compound & system & functional & remark & Pd 3d5/2 core-level binding energy relative to E$_{F}$ (calibrated against one experimental peak) [eV] & E$_{B}$(Pd 3d5/2) − E$_{B}$(substrate Pd 3d5/2) [eV] & initial-state contribution to the Pd 3d5/2 core-level shift relative to the substrate peak [eV] & Pd 3d5/2 final-state shift vs. the substrate line [eV] \\
\hline
bare Pd(111) slab & surface Pd atom (bonded to 9 Pd, and to 2 C of the adsorbate; 0.1 Å above the adsorbate-free surface's top heavy atom; one of 2 alike) beside intact adsorbed pyridine, coverage 0.95 per nm² & r2SCAN ΔSCF on r2SCAN+rVV10 geometries & its lab check passed, but had no case like this & 335.73 & 0.65 & 0.31 & 0.34 \\